- TaAl2C2 in #15: PBEsol lowest optical phonon frequency at Γ (imaginary shown as negative) 103.2 1/cm
- Ni3CoGeSi3 in #146: PBEsol lowest optical phonon frequency at Γ (imaginary shown as negative) 129.4 1/cm
- C4H12Br4FeP in #216, (001) plane strained biaxially by -1%: HSE06+D3 lowest optical phonon frequency at Γ (imaginary shown as negative) 37.89 1/cm
- Sc4SnPTe2 in P2/m: MACE-MPA-0 (machine-learned potential) lowest optical phonon frequency at Γ (imaginary shown as negative) 65.39 1/cm
- C7H7NO3S in #2, pressure: 6 GPa: PET-MAD-S 1.6+D3(BJ) (machine-learned potential) lowest optical phonon frequency at Γ (imaginary shown as negative) 87.44 1/cm
- Sc4As3P in Pm-3m: r2SCAN lowest optical phonon frequency at Γ (imaginary shown as negative) 114.8 1/cm
- Cd7Se5Te2 in #160: MACE-MPA-0 (machine-learned potential) lowest optical phonon frequency at Γ (imaginary shown as negative) 17.17 1/cm
- Al4Ni2CoIr in #107: PET-OMat-S (machine-learned potential) lowest optical phonon frequency at Γ (imaginary shown as negative) 126.9 1/cm
- Fe6NiIrAl8 in I4/mmm: PET-OMat-S (machine-learned potential) lowest optical phonon frequency at Γ (imaginary shown as negative) -35.75 1/cm
- GaHf2C in #160: PET-OMAD-S (machine-learned potential) lowest optical phonon frequency at Γ (imaginary shown as negative) 94.02 1/cm
- Cr2Rh3 in I4/mmm: MACE-MPA-0 (machine-learned potential) lowest optical phonon frequency at Γ (imaginary shown as negative) 94.33 1/cm
- BiSnCu8Ba4As6 in #121: PET-OMat-S (machine-learned potential) lowest optical phonon frequency at Γ (imaginary shown as negative) 42.95 1/cm